{"compound": "low-density amorphous structure of InGaZnO4 at 5.53 grams per cubic centimetre", "system": "O atom (bonded to 1 In, 1 Ga and 1 Zn; 2.95 Å from the defect) at interstitial H (charge -1; as H on metal; nearest metals Ga at 1.6 Å, In at 2.5 Å, In at 2.5 Å, Zn at 2.6 Å and Ga at 2.6 Å)", "method": "HSE06 on r2SCAN geometries", "remark": "such values missed their lab check; a learned potential made the glass; usually not the lowest form at this charge", "C_Q(¹⁷O) [MHz]": 6.13}